crystal  case  theory  remark  infrared intensity lost (per cell, as that of one line of the same height) [km/mol]
α-cristobalite SiO2(101) with 4.9 single silanols per nm²  loss peak (mostly the O-H stretch of OH bonded to Si) in the infrared difference spectrum (after less before, reacting groups only, field normal to the surface, 20 cm-1 line width) of the step O-H* + HfBr4 → O-HfBr3* + HBr, 1.6 nm² cell  r2SCAN+rVV10  not checked against measurements; the product may have lower forms  3.3